AcK3O9U2 in P-3m1 was studied in r²SCAN shifted to the HSE06 gap, where its photon energy at which the direct absorption coefficient reaches 1 μm⁻¹ equals 4.43 eV, its calculated absorption threshold measured from the band-gap energy equals 0.71 eV, its photon energy at which the direct absorption coefficient reaches 10 μm⁻¹ equals 4.70 eV, its direct absorption coefficient at 589 nm equals 0.00 per μm and its ideal solar cell efficiency for a 0.5 μm thick absorber with direct absorption only equals 0.0 %.
K2O4SrTi in Pmn21 was studied in HSE06, where its calculated minimum direct band gap equals 4.89 eV and its calculated SOC-corrected band gap equals 4.89 eV.